Simulation summary

NaLiBe2As2 (P-3m1) by DFT-r2SCAN -> ε(0) 13.6
Ba2SrWO6 (C2/m) by r²SCAN+D3(BJ) -> ε(0) 23.8
Cs4TlBr5 (I4), (001) biaxial strain, ε = +0.5% by DFT-PBEsol -> ε(0) 8.6
NaAlAsH (P6_3mc) by DFT-r2SCAN -> ε(0) 10.0
CaLuNO (Pmma) by DFT-r2SCAN -> ε(0) 15.4
NaBiHf2O6 (R3), +2% [11-20] uniaxial strain by DFT-PBEsol -> ε(0) 32.6
CdZn2PBr3 (Pm) by DFT-PBEsol -> ε(0) 8.7
CsKRb2Li4Te4 (I4mm), (001) biaxial strain, ε = +1.5% by DFT-PBEsol -> ε(0) 9.0
Ba2PdO4 (Cmmm) by r²SCAN+D3(BJ) (remark: doubtful) -> ε(0) 17.0
ZnSiN2 (I-42d), -2% biaxial strain in the (110) plane by DFT-PBEsol -> ε(0) 9.3
K2Na2ThS4 (C2/m) by DFT-r2SCAN -> ε(0) 7.9
davemaoite (CaSiO3) (Pm-3m) by r²SCAN+D3(BJ)-ATM -> ε(0) 19.3 [measured: CaSiO3 (wollastonite, P-1): static permittivity 6.2]
LiVF6 (C2/m), uniaxial [001] strain of +2.4%, laterally clamped by DFT-PBEsol -> ε(0) 8.6
KGaGeS4 (I-4) by r²SCAN+D3(BJ) -> ε(0) 7.3
Cd2Zn4S2TeSe3 (C2) by DFT-r2SCAN -> ε(0) 9.8
Rb2SeCl6 (Fm-3m) by DFT-r2SCAN -> ε(0) 7.5
LaAgMo2O8 (I-4), 5 GPa by DFT-PBEsol -> ε(0) 14.1
Ti3Pt3GeSi2 (Imm2) by DFT-PBEsol (remark: doubtful) -> ε(0) 23.4
Ga2BP3 (Cmc2_1), uniaxial [010] strain of +1.5%, laterally clamped by DFT-r2SCAN -> ε(0) 11.2
InAl3P3As (P3m1), constrained to the GaAl3P3As lattice by DFT-PBEsol -> ε(0) 11.1
MgHgS2 (R-3m) by DFT-PBEsol -> ε(0) 8.6
Li5CuO4 (C2/m) by DFT-r2SCAN -> ε(0) 8.0
tetragonal scheelite BiVO4, +3% (110) biaxial strain, out-of-plane dimension fixed by DFT-PBEsol -> ε(0) 80.1 [measured: unstrained BiVO4 (C2/c): static permittivity 68 (ceramic, microwave frequency)]
BeZn3Se4 (P-4m2) by DFT-PBEsol -> ε(0) 9.7